Within one-shot HSE06 on r2SCAN+rVV10 orbitals and geometries, a free-standing (100) film of 6 cation layers cut from polar orthorhombic (Pca21) ZrO2 (polar axis c, 1×2 cell, bare, doped with 1 La for Zr and 1 interstitial H per 51 Å² cell, dopants in the outermost cation layer) (remark: not checked against measurements; the doped film is only metastable) is found to have a solution energy (taking up hexagonal La2O3 and H2O and giving off monoclinic ZrO2) of -1.785 eV per La.